Simulation summary

Calculations on the band of the scissor of NH2 bonded to Hf and Si (3 modes per cell) at the reacting site before the step N-H* + N-HfCl3* → (N)2HfCl2* + HCl (earlier: HfCl4 binds at N-H and loses Cl as HCl) on (0001) surface of β-Si3N4 bearing 6.0 NH2 and 6.0 NH per square nanometer (1.5 nm² cell) with GGA-PBEsol (remark: not checked against measurements) yield an absolute IR intensity A per cell (E-field perpendicular to the surface) of 27 km/mol.
With GGA-PBEsol, we obtain for the band of the bend of OH bonded to Al, Ga and In (the lower in wavenumber of 2 such; one mode per cell) at the reacting site after the step O-H* + O-AlMe2* → (O)2AlMe* + CH4 (earlier: AlMe3 monomer binds at O-H and loses Me as CH4) on a-InGaZnO4 terminated by OH at an areal density of 6.9 nm⁻² (1.2 nm² cell) (remark: not checked against measurements; one small patch, and a learned potential made the glass; another conformer than in r2SCAN+rVV10; the product may have lower forms) an absolute IR intensity A per cell (E-field perpendicular to the surface) of 0.8 km/mol.
With rev-vdW-DF2, we obtain for the band of the symmetric Si-C stretch of CH3 bonded to Si (mixed with the symmetric Si-O stretch of O bonded to two Si; one mode per cell) at the reacting site before the step O-SiMe3* + ZnEt2 → O-ZnEt* + SiMe3Et (earlier: SiMe3(NMe2) binds at O-H and loses NMe2 as HNMe2) on (101) surface of α-cristobalite SiO2 with 4.9 Q³ silanols/nm² (1.6 nm² cell) (remark: not checked against measurements; less sure, as it couples to atoms that were held) an absolute IR intensity A per cell (E-field perpendicular to the surface) of 4.5 km/mol.
Calculations on the band of the bend of CH bonded to C and Si (the lower in wavenumber of 2 such; one mode per cell) at the reacting site after the step C2H2(g) → C2H2* (at the two atoms of one dimer (bare Si and bare Si)) on H/Si(001)-(2×1) (fully covered apart from the reacting sites) (2.4 nm² cell) with r²SCAN+rVV10 (remark: not checked against measurements; the product may have lower forms) yield an absolute IR intensity A per cell (E-field perpendicular to the surface) of 0.0 km/mol.
With rev-vdW-DF2, we obtain for the band of the rock of CH3 bonded to N (mixed with the antisymmetric deformation of CH3 bonded to N; the highest in wavenumber of 3 such; 4 modes per cell) at the reacting site after the step Ti(NMe2)4 → Ti(NMe2)3* + NMe2* on bare Ir(111) (1.0 nm² cell) (remark: not checked against measurements; the product may have lower forms) an absolute IR intensity A per cell (E-field perpendicular to the surface) of 6.9 km/mol.
With GGA-PBEsol, we obtain for the band of the Mo-O stretch of O bonded to Mo and two Ti (one mode per cell) at the reacting site before the step MoO2Cl* → MoO2* + Cl* (earlier: MoO2Cl2 dissociates at its bond to Cl) on clean anatase TiO2(101) (1.2 nm² cell) (remark: not checked against measurements; rough, from few k-points) an infrared band strength per cell, summed over the two in-plane axes of 400 km/mol.
Calculations on the band of the Si-O stretch of O bonded to two Al and Si (one mode per cell) at the reacting site before the step O-H* + O-SiMe2(NMe2)* → (O)2SiMe2* + HNMe2 (earlier: SiMe2(NMe2)2 binds at O-H and loses NMe2 as HNMe2) on OH-terminated α-Al2O3(0001) with 15.3 bridging OH nm⁻² (1.4 nm² cell) with r²SCAN+rVV10 (remark: not checked against measurements) yield an absolute IR intensity A per cell (E-field perpendicular to the surface) of 180 km/mol.
Calculations on the band of the antisymmetric C-H stretch of CH3 bonded to Si (4 modes per cell) at the reacting site after the step SiMe3Cl → SiMe3* + Cl* on bare TiN(100) (1.2 nm² cell) with rev-vdW-DF2 (remark: not checked against measurements; the product may have lower forms) yield an absolute IR intensity A per cell (E-field perpendicular to the surface) of 5.7 km/mol.
With r²SCAN+rVV10, we obtain for the band of the antisymmetric deformation of CH3 bonded to Al and Mo (mixed with the antisymmetric deformation of CH3 bonded to Al; the higher in wavenumber of 2 such; one mode per cell) at the reacting site after the step AlMe3 → AlMe2* + Me* on uncovered (110) face of molybdenum (1.1 nm² cell) (remark: not checked against measurements; the product may have lower forms) an absolute IR intensity A per cell (E-field perpendicular to the surface) of 1.2 km/mol.
With GGA-PBEsol, we obtain for the band of the torsion of CH3 bonded to N (mixed with the In-N stretch of N bonded to two C and In; skeletal bend at N bonded to two C and In; one mode per cell) at the reacting site after the step SiMe3(NMe2) → SiMe3* + NMe2* on bare InAs(110) surface with no adsorbates (1.6 nm² cell) (remark: not checked against measurements; the product may have lower forms; rough, from few k-points) an infrared band strength per cell, summed over the two in-plane axes of 6.5 km/mol.
With GGA-PBEsol, we obtain for the band of the bend of OH bonded to two Hf (the 3rd highest in wavenumber of 6 such; one mode per cell) at the reacting site after the step O-H* + TaCl5 → O-TaCl4* + HCl on HfO2(-111) (monoclinic, hydroxylated, terminal OH 2.3/nm², bridging OH 2.3/nm²) (1.3 nm² cell) (remark: not checked against measurements; the product may have lower forms; rough, from few k-points) an infrared band strength per cell, summed over the two in-plane axes of 150 km/mol.
With rev-vdW-DF2, we obtain for the band of the bend of CH bonded to two C and two Ta (mixed with the C-C stretch of CH bonded to two C and two Ta; the 6th highest in wavenumber of 9 such; 3 modes per cell) at the reacting site after the step RuCp2 → Ru(C5H5)* + C5H5* on bare Ta(110) (1.2 nm² cell) (remark: not checked against measurements; the product may have lower forms) an absolute IR intensity A per cell (E-field perpendicular to the surface) of 2.7 km/mol.